Simulation summary

Formula; Symmetry; Case; Theory; Remark; Result
TiHf₂NbC₄; P2/m; Hf_Nb×, periodic cell with 32 atoms; r²SCAN; -; "mean outward shift of the defect site's first shell of neighbours 0.028 Å; largest shift of a host atom 0.030 Å"
In₃Al₃As₂Sb₄; Cm; V_Al× (next to 1 As and 3 Sb), periodic cell with 36 atoms; r²SCAN; -; "mean outward shift of the defect site's first shell of neighbours -0.529 Å; largest shift of a host atom 2.325 Å"
cubic double perovskite Ba₂LuBiO₆; -; V_Ba×, periodic cell with 30 atoms; r²SCAN; -; "mean outward shift of the defect site's first shell of neighbours 0.093 Å; largest shift of a host atom 0.143 Å"
In3AlSb4; P3m1; neutral In-on-Al antisite, 32-atom cell; r²SCAN; -; "mean outward shift of the defect site's first shell of neighbours 0.109 Å; largest shift of a host atom 0.127 Å"
V₇Al; Cmmm; v_Al×, periodic cell with 32 atoms; r²SCAN; doubtful: the result may have an error that comes from the set-up or the analysis; mean outward shift of the defect site's first shell of neighbours -0.072 Å
CdInGaSe₂Te₂; C2; V_Te×, periodic cell with 35 atoms; HSE06; -; "mean outward shift of the defect site's first shell of neighbours -0.165 Å; largest shift of a host atom 0.817 Å"
Nb₂AuC; R3̄m; V_Au×, periodic cell with 28 atoms; r²SCAN; -; "mean outward shift of the defect site's first shell of neighbours -0.047 Å; largest shift of a host atom 0.076 Å"
Ge₄SSe₃; Pc; V_Ge× (site 2 of 4), periodic cell with 32 atoms; r2SCAN+rVV10; -; "mean outward shift of the defect site's first shell of neighbours 0.038 Å; largest shift of a host atom 0.635 Å"
Ag₂Cu₅Al₅; P3m1; Cu_Al× (site 5 of 5), periodic cell with 48 atoms; r²SCAN; -; "mean outward shift of the defect site's first shell of neighbours -0.021 Å; largest shift of a host atom 0.053 Å"
LaYRu4; F-43m; neutral Ru-on-Y antisite, 24-atom cell; r²SCAN; -; "mean outward shift of the defect site's first shell of neighbours -0.103 Å; largest shift of a host atom 0.121 Å"
La₂Zn₃InAl₄; P4̄m2; In_La×, periodic cell with 30 atoms; r²SCAN; -; "mean outward shift of the defect site's first shell of neighbours 0.005 Å; largest shift of a host atom 0.121 Å"
In₄Al₂As₅Sb; P3m1; In_As× (site 1 of 5), periodic cell with 36 atoms; r²SCAN; -; "mean outward shift of the defect site's first shell of neighbours 0.107 Å; largest shift of a host atom 0.228 Å"
Ca₂CdI₆; P3̄1m; V_Ca×, periodic cell with 27 atoms; r2SCAN+D3(BJ); -; "mean outward shift of the defect site's first shell of neighbours 0.028 Å; largest shift of a host atom 0.789 Å"
Nb6FeRh; Pm-3; neutral Fe-on-Rh antisite, 32-atom cell; r²SCAN; -; "mean outward shift of the defect site's first shell of neighbours -0.033 Å; largest shift of a host atom 0.034 Å"
Bi2Sb4Se4Te5; P1; neutral Se-on-Sb antisite (site 2 of 4), 30-atom cell; r2SCAN+D3(BJ); -; "mean outward shift of the defect site's first shell of neighbours 0.075 Å; largest shift of a host atom 0.636 Å"
Ir₃InAl₂; P4/mmm; Ir_Al×, periodic cell with 24 atoms; r²SCAN; -; "mean outward shift of the defect site's first shell of neighbours 0.040 Å; largest shift of a host atom 0.060 Å"